{"compound": "CoSn₄(101)", "space_group": "P4/nbm", "system": "film thickness 8.3 Å", "method": "HSE06", "work function [eV]": 4.5}